With RPBE + transition-state theory with r2SCAN vibrations, we obtain for Al3Nb (I4/mmm) (0.2 at.% excess Nb, D022 structure) (remark: the same calculation in r2SCAN missed its lab check on diffusion in compounds; leaves out a mechanism that could be faster; a lower path may exist) a Arrhenius activation energy at 300 °C of the net-transport (not tracer) diffusivity of Al (in the basal plane) of 2.25 eV, a log10 of the net-transport (not tracer) diffusivity of Al in cm²/s at 100 °C (in the basal plane) of -32.1, a log10 of the net-transport (not tracer) diffusivity of Al in cm²/s at 300 °C (in the basal plane) of -21.6 and a log10 of the net-transport (not tracer) diffusivity of Al in cm²/s at 400 °C (in the basal plane) of -18.6. Calculations on Al3Lu (Pm-3m) (stoichiometric crystal) with r2SCAN + transition-state theory with r2SCAN vibrations (remark: this method missed its lab check on diffusion in compounds; a lower path may exist) yield a Arrhenius activation energy at 300 °C of the net-transport (not tracer) diffusivity of Al of 2.15 eV, a log10 of the net-transport (not tracer) diffusivity of Al in cm²/s at 100 °C of -29.2, a log10 of the net-transport (not tracer) diffusivity of Al in cm²/s at 300 °C of -19.1, a log10 of the net-transport (not tracer) diffusivity of Al in cm²/s at 400 °C of -16.3, a prefactor of the net-transport (not tracer) diffusivity of Al of 0.6 cm²/s and an activation volume of the net-transport (not tracer) diffusivity of Al of 0.48 atomic volumes. With PBEsol + transition-state theory with r2SCAN vibrations, we obtain for AuAl2 (Fm-3m) (0.2 at.% excess Au) (remark: the same calculation in r2SCAN missed its lab check on diffusion in compounds; a lower path may exist) a Arrhenius activation energy at 300 °C of the net-transport (not tracer) diffusivity of Al of 2.14 eV, a log10 of the net-transport (not tracer) diffusivity of Al in cm²/s at 100 °C of -30.3, a log10 of the net-transport (not tracer) diffusivity of Al in cm²/s at 300 °C of -20.3 and a log10 of the net-transport (not tracer) diffusivity of Al in cm²/s at 400 °C of -17.5. Calculations on trigonal Al$_{3}$Pt$_{2}$ (P-3m1, no. 164) (exactly stoichiometric) with RPBE + transition-state theory with r2SCAN vibrations (remark: the same calculation in r2SCAN missed its lab check on diffusion in compounds; a lower path may exist) yield a Arrhenius activation energy at 300 °C of the net-transport (not tracer) diffusivity of Al (in the basal plane) of 2.29 eV, a log10 of the net-transport (not tracer) diffusivity of Al in cm²/s at 100 °C (in the basal plane) of -32.2, a log10 of the net-transport (not tracer) diffusivity of Al in cm²/s at 300 °C (in the basal plane) of -21.4 and a log10 of the net-transport (not tracer) diffusivity of Al in cm²/s at 400 °C (in the basal plane) of -18.4.